Computed values

Calculations on a silver-on-silicon substitution in zinc-blende silicon carbide with HSE yield a highest stable charge state of 1 e.